First-principles data

| compound | space group | functional | shortest center-to-vertex distance in the Ni coordination polyhedron [Å] | distance from Ni to its farthest first-shell neighbor [Å] |
|---|---|---|---|---|
| Ta4NiIr7 | C2/m | r2SCAN | 2.694 | 2.744 |